Computed values

| formula | system | theory | remark | result |
|---|---|---|---|---|
| otherwise H-covered Si(001)-2×1 with unrebonded SB steps | reaction Si2H6(g) → Si2H5* + H* (dissociative adsorption) at two neighbouring atoms of a step's edge (bare Si and bare Si), 4.73 nm² cell | RPBE//r2SCAN+rVV10 | not checked against measurements | precursor-state adsorption energy before reaction (negative = bound) 0.42 eV; reaction energy relative to the separated reactants -1.60 eV |
| SiO<sub>2</sub>(101) surface (α-cristobalite) bearing 4.9 OH/nm² as single silanols | reaction O-Mo(NtBu)2(NMe2)* + H2S → O-Mo(NtBu)2(SH)* + HNMe2 (co-reactant's ligand exchange; following O-H* + Mo(NtBu)2(NMe2)2 → O-Mo(NtBu)2(NMe2)* + HNMe2; the grafted Mo is bonded to one O of the surface), 1.63 nm² surface cell | RPBE//r2SCAN+rVV10 | not checked against measurements | precursor-state adsorption energy before reaction (negative = bound) 0.01 eV; reaction energy ΔE, separated reactants → separated products -0.26 eV; E(separated products, best site found) − E(separated reactants) -0.57 eV; ΔE<sub>rxn</sub> from the separated reactants to the adsorbed products, prior to desorption 0.46 eV; energy required to desorb the gaseous product -0.72 eV |